Simulation summary

Task: estimate the r²SCAN result for Sc4Fe4Ge7 in I4/mmm.
Answer: spin-phonon frequency shift Δω at Γ 65 cm^-1 and minimum zone-centre optical phonon frequency over the two magnetic orderings 35 cm^-1